AlIn3Sc4 (P4/mmm, #123), (104)-oriented surface, top layer AlIn3Sc4, then AlIn3Sc4 by DFT-r2SCAN → Δz of surface Al (positive away from the slab center) -0.23 Å
nickel monoboride (I41/amd, #141), (101)-oriented surface, top layer Ni, then B and Ni by DFT-r2SCAN → Δz of surface Ni (positive away from the slab center) -0.22 Å
LaNi2Al5 (Immm), (011) surface, ending in half a plane of La over Al by DFT-r2SCAN → Δz of surface La (positive away from the slab center) -0.31 Å
NbTa3Ti (C2/m, #12), (010)-oriented surface, top layer NbTa3Ti, then NbTa3Ti by DFT-r2SCAN → Δz of surface Ti (positive away from the slab center) 0.01 Å, Δz of surface Ta (positive away from the slab center) -0.14 Å, Δz of surface Nb (positive away from the slab center) -0.06 Å
C11H10Cl2CuIN2S2 (P-1), (100) surface, ending in Cl over H by r²SCAN+rVV10 → Δz of surface Cl (positive away from the slab center) 0.06 Å
Heusler MgNi2In (Fm-3m), (110) surface, ending in MgNi2In over MgNi2In by DFT-r2SCAN → Δz of surface Mg (positive away from the slab center) 0.14 Å, Δz of surface Ni (positive away from the slab center) -0.22 Å, Δz of surface In (positive away from the slab center) 0.21 Å
La2SbN (P4/nmm, #129), (101)-oriented surface, top layer Sb, then La by r²SCAN+rVV10 → Δz of surface Sb (positive away from the slab center) -0.36 Å
IrP3O9 (P-1), (01-1) surface, ending in O over P by DFT-r2SCAN → Δz of surface O (positive away from the slab center) 0.07 Å
Nb2Te (P4/nmm, #129), (001)-oriented surface, top layer Te, then Nb by r²SCAN+rVV10 → Δz of surface Te (positive away from the slab center) 0.01 Å
Cr2DySi2 (I4/mmm, #139), (101)-oriented surface, top layer a half layer of Dy, then Cr by DFT-r2SCAN → Δz of surface Dy (positive away from the slab center) -0.30 Å
BaTeS3 (Pnma), (011) surface, ending in half a plane of Te over S by r²SCAN+rVV10 → Δz of surface Te (positive away from the slab center) -0.20 Å
C6H15NO8 (P21, #4), (101)-oriented surface, top layer H, then 2 H (out of C2H3O5), CH, CH (out of CH2), N, H (out of 3 H), HO, H, O, 2 H (out of 3 H), 2 H, H (out of CH2), O, C2HO5 (out of C2H3O5) and C4H2 by r²SCAN+rVV10 → Δz of surface H (positive away from the slab center) -0.16 Å